Calculated properties

* LiMgCl2Br(010) [P21/m], 11.3 Å thick film: HSE VBM depth below vacuum 7.93 eV
* Ag2SbS3 [Imm2], (100) surface, 9.2 Å film: MGGAC VBM depth below vacuum 6.00 eV